Simulation summary

| Compound | Space group | Method | Result |
|---|---|---|---|
| SrCa(SO4)2 | P-3m1 | r2SCAN | energy of formation -2.36 eV per atom |
| intermetallic Mn3FeRh4 | Pmmm | r2SCAN | mean Bader basin volume (Mn) 10.4 Å³; mean Bader basin volume (Fe) 10.5 Å³; mean Bader basin volume (Rh) 17.4 Å³ |
| silver gallium sulfide (Ag2GaS3) | Imm2 | r2SCAN | plasma frequency 1.93 eV; rms Fermi velocity 2.58 ×10⁵ m/s; resistivity times mean free path 36.2 ×10⁻¹⁶ Ω m²; lowest plasma frequency 1.53 eV; highest plasma frequency 2.40 eV; resistivity times mean free path along best axis 22.6 ×10⁻¹⁶ Ω m² |
| Bi2CuF12 | P-1 | r2SCAN+U+rVV10 | largest spin moment within a sphere 0.83 μB |
| intermetallic CoPd9Cu2 | P4/mmm | r2SCAN | energy of formation -0.04 eV per atom |
| LaScIr2Ga2 | P-3m1 | r2SCAN | reflectance (450 nm) 50 %; reflectance (550 nm) 59 %; reflectance (633 nm) 58 %; reflectance (650 nm) 58 % |
| intermetallic Sr2Ni2Ga3 | C2/m | r2SCAN | mean interband ε2 from 800 to 2500 nm 26 |
| strontium yttrium boride (Sr3YB24) | Pmmm | r2SCAN | unscreened plasma energy of free electrons 2.92 eV; least unscreened plasma energy over polarisations 1.58 eV; lowest plasmon 1.16 eV; interband onset 2.29 eV; width of clear window above plasmon 1.13 eV; sunlight absorbed by an opaque piece 69 % |